| compound | method | Al-Si internuclear distance to the outgoing ligand in the undissociated reactant [Å] | total Wiberg-Mayer bond order to the leaving ligand | relaxed force constant (1/compliance constant) of the scissile bond [N/m] | Σq_Bader over the atoms of the leaving ligand, reactant state [e] | vertical bond dissociation energy, electronic energy only [kJ/mol] |
|---|---|---|---|---|---|---|
| the gas-phase reaction AlH2(SiMe3) → AlH2 + SiMe3 | PBE0-D3(BJ) | 2.469 | 0.93 | 124 | -0.59 | 283 |